When Zr3Sn (P6_3/mmc) is calculated with DFT (PBEsol), the formation energy from the elements is -0.4 eV/atom. We ran r2SCAN+rVV10 on MoNi3Cu4 (P-4m2) (remark: doubtful: it includes the strain energy of another functional's geometry) and found that its formation energy from the elements is 0.2 eV/atom. When TaZrInGa (P4mm) is calculated with PET-OMAD-S (machine-learned potential), the formation energy from the elements is -0.2 eV/atom. When Au4CuIn (Cmmm) is calculated with r2SCAN+SOC (remark: doubtful: it includes the strain energy of another functional's geometry), the formation energy from the elements is -0.1 eV/atom. When TaTiRu2 (Pccm) ((2,2) superlattice) is calculated with DFT (r2SCAN), the formation energy from the elements is -0.3 eV/atom. We ran DFT-LDA on TiWSi2O8 (Imm2) ((1,1) superlattice) (remark: doubtful: it includes the strain energy of another functional's geometry) and found that its formation energy from the elements is -2.9 eV/atom. When Ta2Zn3Pt3 (Pmm2) ((1,1) superlattice) is calculated with hybrid DFT (HSE06), the formation energy from the elements is -0.4 eV/atom. When Ba2Ga6SiGe (Aem2) (2 + 2 superlattice) is calculated with PET-MAD-S 1.6 (machine-learned potential), the formation energy from the elements is -0.5 eV/atom. We ran hybrid DFT (HSE06) on tetragonal barium peroxide (remark: doubtful: two programs disagree under PBEsol) and found that its formation energy from the elements is -2.0 eV/atom. Experimentally, it has a formation enthalpy of -634.3 kJ/mol (single crystal, 298 K). When HoOH (F-43m) is calculated with MACE-MPA-0 (machine-learned potential), the formation energy from the elements is -2.4 eV/atom. When Hf3Te2Se (R32) is calculated with optB88-vdW (remark: doubtful: it includes the strain energy of another functional's geometry), the formation energy from the elements is -0.7 eV/atom. When MnAl2Ga (P6_3/mmc) is calculated with DFT (r2SCAN) (remark: doubtful), the formation energy from the elements is -0.1 eV/atom. We ran PET-OMat-S (machine-learned potential) on MoWIrCo (P4/mmm) (2 + 2 superlattice) and found that its formation energy from the elements is -0.1 eV/atom. When Mg2SnGeO6 (Amm2) ((2,2) superlattice) is calculated with DFT-LDA (remark: doubtful: it includes the strain energy of another functional's geometry), the formation energy from the elements is -2.3 eV/atom. When Sc2Te3 (scandium(III) telluride) (I4_1md) is calculated with hybrid DFT (HSE06), the formation energy from the elements is -1.1 eV/atom. When TiAuGeSi (P4/nmm) is calculated with revTPSS, the formation energy from the elements is -0.4 eV/atom. When ordered ScAs0.5Sb0.5 (R-3m) is calculated with DFT-LDA (remark: doubtful: it includes the strain energy of another functional's geometry), the formation energy from the elements is -1.2 eV/atom. When La2Au8InAg (P-4m2) ((2,2) superlattice) is calculated with DFT (PBEsol), the formation energy from the elements is -0.5 eV/atom. When Al2SeSBr2 (Pm) is calculated with TPSS (remark: doubtful: it includes the strain energy of another functional's geometry), the formation energy from the elements is -1.1 eV/atom. We ran DFT (r2SCAN) on HfZrTa2Ge2 (I4mm) and found that its formation energy from the elements is -0.7 eV/atom. When CaMgNbN3 (C2) is calculated with hybrid DFT (HSE06), the formation energy from the elements is -1.1 eV/atom. We ran hybrid DFT (HSE06) on Ta4W2TiAl (P4/mmm) ((2,2) superlattice) and found that its formation energy from the elements is -0.1 eV/atom. When ReWTe4 (P-3m1) ((2,2) superlattice) is calculated with rev-vdW-DF2, the formation energy from the elements is 0.1 eV/atom. We ran DFT (r2SCAN) on Ti6AlSn (P-6m2) ((1,1) superlattice) and found that its formation energy from the elements is -0.3 eV/atom.